Formula, Method, Remark, Hopping barrier along the easiest diffusion direction [eV]
single yttrium atom on the (0001) face of ruthenium, r2SCAN+rVV10, this method missed its lab check on barriers; the program warned about an electronic state, 0.199